Formula; System; Method; Remark; Result
bare InAs(110) surface; "etch step *InBr + Br2(g) → *InBr-Br + Br (on 1 As), where Br is shared with In (Br2 splitting its Br-Br bond; once the site has reacted with 1 Br2), lateral cell area of 1.57 nm²"; HSE06-D3(BJ)//r²SCAN+rVV10; not checked against measurements; E_ads of the reactant prior to reaction (more negative = stronger binding) -1.03 eV
diamond(100)-(2×1), with one H on each dimer atom; etch step (*C)2(*CH)CH + HF(g) → (*C)(*CH)CHF + *CH (HF breaking the C-C back bond), 1.01 nm² cell; r²SCAN+rVV10; not checked against measurements; "E_ads = E(surface + reactant) − E(surface) − E(reactant) -0.14 eV; product energy relative to the separated reactants 3.33 eV"
α-cristobalite SiO2(101) surface with 4.9 single silanol groups/nm²; "reaction O-SiHCl2* + NH3 → O-SiCl2(NH2)* + H2 (co-reactant's ligand exchange; following O-H* + SiHCl3 → O-SiHCl2* + HCl; the grafted Si is bonded to one O of the surface), periodic cell with a 1.63 nm² cross section"; HSE06-D3(BJ)//r²SCAN+rVV10; not checked against measurements; "E(pre-reaction complex) − E(surface) − E(gas-phase reactant) -0.72 eV; reaction energy after byproduct desorption, relative to the separated reactants -0.68 eV; E_rxn at the preferred site among those considered (non-interacting reactants to non-interacting products) -0.80 eV; net energy change for adsorption plus surface reaction, starting from separated reactants and excluding product desorption -0.79 eV; desorption energy E_des of the gaseous product 0.11 eV"
H-covered Si(001)-2×1; "reaction Ga(CH3)3(g) + H* → Ga(CH3)2* + CH4(g) (exchange with a surface group; the two bonds swap partners) at a surface Ge atom next to Ge, 2.36 nm² cell"; rev-vdW-DF2//r²SCAN+rVV10; not checked against measurements; "E(pre-reaction complex) − E(surface) − E(gas-phase reactant) -0.43 eV; reaction energy after byproduct desorption, relative to the separated reactants -1.15 eV; net energy change for adsorption plus surface reaction, starting from separated reactants and excluding product desorption -1.31 eV; desorption energy E_des of the gaseous product 0.16 eV"
H/Si(111) at a coverage of one H on every top-layer Si atom; etch step Br2(g) → Br (on a further Si) + Br (on a further Si), with the surface's Si-Si parted, and Si-H formed (the first reaction of Br2 near the Ge-Si back bond of (*Si)GeBr3), periodic slab with a lateral area of 1.15 nm²; HSE06-D3(BJ)//r²SCAN+rVV10; not checked against measurements; "E_ads = E(surface + reactant) − E(surface) − E(reactant) -0.46 eV; product energy relative to the separated reactants -0.08 eV"
H/Ge(110) at a coverage of one H on every top-layer Ge atom; "etch step (*Ge)(*GeH)Ge(OH)2 + H2O(g) → (*GeH)Ge(OH)3 + *GeH (H2O breaking the Ge-Ge back bond; once the site has reacted with 1 H2O), periodic slab with a lateral area of 1.36 nm²"; HSE06-D3(BJ)//r²SCAN+rVV10 with a ωB97M-V cluster correction; not checked against measurements; "E_ads = E(surface + reactant) − E(surface) − E(reactant) -0.44 eV; product energy relative to the separated reactants -0.45 eV"
hydroxylated α-Al2O3(0001), with 15.3 bridging OH per nm²; "reaction (O)2AlEt* + H2O → (O)2Al(OH)* + C2H6 (co-reactant's ligand exchange; following O-H* + AlEt3 → O-AlEt2* + C2H6 and then O-H* + O-AlEt2* → (O)2AlEt* + C2H6; the grafted Al is bonded to two O and one OH of the surface), 1.37 nm² cell"; ωB97M-V//r²SCAN+rVV10; not checked against measurements; "adsorption energy before reaction, E(adsorbed) − E(separated) -0.61 eV; net reaction energy including product desorption, from separated reactants to separated products -1.52 eV; E_rxn with the gaseous product still adsorbed, relative to the separated reactants -1.79 eV; E_des of the gaseous product 0.27 eV"
bare Ag(111); reaction H2O → OH* + H* (dissociative adsorption), 1.15 nm² cell; r²SCAN+rVV10; not checked against measurements; "adsorption energy before reaction, E(adsorbed) − E(separated) -0.35 eV; reaction energy from separated reactants to product 0.82 eV; reaction energy relative to the separated reactants, product at the best site found 0.35 eV"
β-Ga2O3(010) slab with a fluorinated surface holding 11.6 F per nm²; ligand transfer F* + PCl3 → Cl* + PFCl2, which hands Cl to a top Ga atom (originally bonded to 3 F and 2 O), lateral cell area of 1.37 nm²; rev-vdW-DF2//r²SCAN+rVV10; "not checked against measurements; the surface is metastable, as it has a lower form"; "E_ads of the reactant prior to reaction (more negative = stronger binding) -0.68 eV; reaction energy ΔE = E(separated products) − E(separated reactants) -0.51 eV; energy change from the separated reactants to the products as adsorbed, desorption not included -0.92 eV; desorption energy (E_des) of the gas-phase product 0.41 eV; net reaction energy including product desorption, relative to the separated reactants, for the lowest-energy surface form found -0.63 eV"
(111) CdF2; ligand transfer F* + SiHCl(CH3)2 → Cl* + SiHF(CH3)2, which hands Cl to a top Cd atom (originally bonded to 7 F), lateral cell area of 1.50 nm²; RPBE//r²SCAN+rVV10; not checked against measurements; "E_ads of the reactant prior to reaction (more negative = stronger binding) 0.33 eV; reaction energy ΔE = E(separated products) − E(separated reactants) -0.86 eV; energy change from the separated reactants to the products as adsorbed, desorption not included -0.57 eV; desorption energy (E_des) of the gas-phase product -0.29 eV"
clean iridium (111) surface; reaction SiMe3(NMe2) → SiMe3* + NMe2* (dissociative adsorption), 1.02 nm² slab cell; rev-vdW-DF2//r²SCAN+rVV10; "not checked against measurements; a structure isn't fully relaxed"; "adsorption energy before reaction, E(adsorbed) − E(separated) -1.08 eV; reaction energy from separated reactants to product -0.96 eV"
(2×2) reconstruction of clean GaAs(111)B; reaction H2S(g) → SH* + H* (dissociative adsorption) at two atoms of one trimer (bare As and bare As), 1.66 nm² slab cell; r²SCAN+rVV10; not checked against measurements; adsorption energy before reaction, E(adsorbed) − E(separated) -0.23 eV
unmodified (001) face of monoclinic-phase ZrO2; etch step CCl4(g) → CCl3 (near the surface, with no covalent bond to it) + Cl (on 2 Zr), where the CCl3 is held as a cation (CCl4 breaking its C-Cl bond), lateral cell area of 1.07 nm²; r²SCAN+rVV10; "not checked against measurements; the surface is metastable, as it has a lower form"; "E_ads of the reactant prior to reaction (more negative = stronger binding) -0.64 eV; reaction energy relative to the separated reactants -0.09 eV"
hydroxylated monoclinic HfO2(-111) with 2.3 singly coordinated (terminal) OH, 2.3 bridging OH and 2.3 H2O per nm²; reaction O-H* + InMe3 → O-InMe2* + CH4 (first ligand exchange), 1.31 nm² slab cell; r²SCAN+rVV10; "not checked against measurements; other bonds change too"; adsorption energy before reaction, E(adsorbed) − E(separated) -1.12 eV
β-Si3N4(0001) with respective NH2 and NH surface densities of 6.0 and 6.0 nm⁻²; reaction N-H* + SiMe2(OMe)2 → N-SiMe2(OMe)* + MeOH (first ligand exchange), periodic cell with a 1.50 nm² cross section; r²SCAN+rVV10; not checked against measurements; "E(pre-reaction complex) − E(surface) − E(gas-phase reactant) -0.58 eV; reaction energy after byproduct desorption, relative to the separated reactants 0.11 eV; net energy change for adsorption plus surface reaction, starting from separated reactants and excluding product desorption -0.35 eV; desorption energy E_des of the gaseous product 0.46 eV"
fluorinated wurtzite ZnO(10-10) with 11.9 F/nm²; ligand transfer F* + BFCl2 → Cl* + BF2Cl, which hands Cl to a top Zn atom (originally bonded to 4 F and 1 O), lateral cell area of 1.34 nm²; rev-vdW-DF2//r²SCAN+rVV10; "not checked against measurements; the surface is metastable, as it has a lower form"; "E_ads of the reactant prior to reaction (more negative = stronger binding) -0.86 eV; reaction energy ΔE = E(separated products) − E(separated reactants) -1.11 eV; energy change from the separated reactants to the products as adsorbed, desorption not included -1.83 eV; desorption energy (E_des) of the gas-phase product 0.72 eV"